Computed values

- HfO$_{2}$ in the polar orthorhombic phase (space group Pca2_1, No. 29) with uncompensated V_O on 1.56% of O sites, (001) film at +2% biaxial strain, Hf32O63 cell, lowest unconstrained path found for polarization reversal in 32 formula units: r2SCAN+rVV10 (remark: the saddle is unconfirmed) volume per cation site (at the transition state) 34.21 Å³, calculated band gap (at the transition state) 1.89 eV
- zircon-type O$_{4}$SiZr, iridium substitutional on zirconium (IrZr): DD-RSH-CAM zero phonon line (electron capture at charge 0) 4.73 eV, relaxation energy (electron capture at charge 0) 0.89 eV, mean phonon energy (electron capture at charge 0) 98 meV, lower bound on the Huang Rhys factor (electron capture at charge 0) 9.0, classical barrier to nonradiative capture (electron capture at charge 0) 4.17 eV, emission peak if radiative (electron capture at charge 0) 3.84 eV
- amorphous gallium zinc oxide with an atomic Ga:Zn ratio of 5:1, O atom (bonded to 3 Ga at 1.78 to 2.11 Å), defect-free quenched configuration #1: DFT (r2SCAN) (remark: such values missed their lab check; a learned potential made the glass) quadrupole coupling C_Q of ¹⁷O 5.26 MHz, field-gradient asymmetry η 0.79
- bare (110) face of tungsten, MoCl5 adsorbed on a full inhibitor layer of butylphosphonic acid (bound by BuPO3H2 → PC4H10O3* + ½ H2; 5.4 per nm²), 1.48 nm² surface unit cell, gas-phase pressure of 10 Pa: transition-state theory on optB88-vdW//r2SCAN+rVV10 (remark: not checked against measurements; each molecule is taken to wait as the bound ion; the adsorbed precursor is ionized, so this holds only at about one per cell; with estimated vibrations) log10 of the equilibrium fractional coverage by the intact molecule, ignoring reactions (400 °C) -0.1